Simulation summary

crystal	symmetry	functional	calculated energy band gap [eV]
orthorhombic GaSb3SnZn	Imm2	r²SCAN+rVV10	0.00
CuSiF6·4H2O	P21/c	HSE06	5.17
monoclinic AlAuTe2	Cc	HSE06	1.50
hexagonal AuBi2CsK4	P63/mmc	r²SCAN+rVV10	0.56
NiPtF6	P-31c	HSE06	4.24
rhombohedral AgF6FeK2	R-3	r²SCAN+U	2.16
monoclinic Ca4Cl2Se3	C2/m	r²SCAN+rVV10	3.07
orthorhombic Ca2GeTe3	Immm	HSE06	1.59